Computed values

PbTeWO6 [P3] was studied in mTASK (remark: doubtful), where its directionally averaged hole effective mass (harmonic mean) equals 1.760 m₀. ZrP2O6H2 [P-3m1, #164] ((0001)-plane biaxial strain: -1.6%) was studied in HLE17 (remark: doubtful), where its directionally averaged hole effective mass (harmonic mean) equals 2.288 m₀. Bi2GeO5 [Cmc21, #36] (under uniaxial strain of -2.4% in the [010] direction) was studied in DFT (r2SCAN), where its directionally averaged hole effective mass (harmonic mean) equals 1.520 m₀, its energy difference ΔE with respect to the unstrained lattice equals 2.975 meV per atom and its uniaxial normal stress (compression negative) equals -2.495 GPa. SrCa2MoN4 [Pmn21, #31] (at a pressure of 4 GPa) was studied in DFT (r2SCAN), where its directionally averaged hole effective mass (harmonic mean) equals 2.325 m₀. Within rev-vdW-DF2, ZrMo2O8 [P-3m1, #164] (under uniaxial strain of -2% in the [11-20] direction) (remark: doubtful) is found to have a directionally averaged hole effective mass (harmonic mean) of 2.879 m₀. Within DFT (PBEsol), PbSnZnSe3 [P3m1, #156] (remark: doubtful: the gap is so narrow that the bands may be inverted) is found to have a directionally averaged hole effective mass (harmonic mean) of 0.433 m₀. Sr3CaHg4O8 [Pm] was studied in SG4, where its directionally averaged hole effective mass (harmonic mean) equals 0.572 m₀. Within r2SCAN+D3(BJ), C2Cl4N3P [Cmcm] (at 1 GPa) is found to have a directionally averaged hole effective mass (harmonic mean) of 1.627 m₀.